First-principles data

compound, symmetry, system, theory, remark, substitution energy [eV]
tetragonal HgSe (mercury(II) selenide), P42/mnm, "In_Hg defect, 1 in 16", DFT (PBEsol), doubtful, -0.24
trigonal AlB2P3, P3m1, "Ge_P defect (site 4 of 6), 1 in 18", MS2, doubtful: it includes the strain energy of another functional's geometry, 2.17
4H-BaRuO3, P63/mmc, "Bi substituting for Ru, 1 in 8", r²SCAN+rVV10, -, 1.38
VCo3, Pm-3m, "Ru substituting for V, 1 in 8", rev-vdW-DF2, doubtful: it includes the strain energy of another functional's geometry, 1.75
tetragonal PH4I, P4/nmm, "Mo_P defect, 1 in 8", SevenNet-0+D3(BJ) (machine-learned potential), -, 1.42
cubic V2Y2O7, Fd-3m, "Sc_V defect, 1 in 8", r2SCAN meta-GGA, -, -2.22
cubic RhIr7, Fm-3m, "Au_Ir defect (next to 10 Ir and 2 Rh), 1 in 28", r2SCAN meta-GGA, doubtful, 1.03
AgBC4N4, P-43m, "Al substituting for C, 1 in 16", HSE06 hybrid DFT, doubtful: it includes the strain energy of another functional's geometry, 3.50
monoclinic Sc4SiAsS2, P2/m, "Al_Si defect, 1 in 4", r2SCAN meta-GGA, -, 1.80
orthorhombic CrZnSnSe4, Imma, "Ga_Sn defect, 1 in 4", r²SCAN+rVV10, doubtful: it includes the strain energy of another functional's geometry, -0.78
Ta2Nb4Si5, C2/c, "Hf substituting for Ta, 1 in 8", PET-OMAD-S (machine-learned potential), -, -0.08
cubic IrMgNaH6, F-43m, "Sn_Ir defect, 1 in 4", DFT (PBEsol), -, 6.29
ScPt6Al, P4/mmm, "Ga substituting for Pt (next to 4 Al and 8 Pt), 1 in 24", PET-OMAD-S (machine-learned potential), -, -0.76
orthorhombic YGe, Pnma, "In_Ge defect, 1 in 16", PET-OMAD-S (machine-learned potential), -, 1.05
rhombohedral CaSr2P2O8, R-3m, "Sn_P defect, 1 in 8", r2SCAN meta-GGA, -, 8.49
rhombohedral ScRbTe2, R-3m, "Sb_Te defect, 1 in 14", HSE06 hybrid DFT, doubtful, 2.45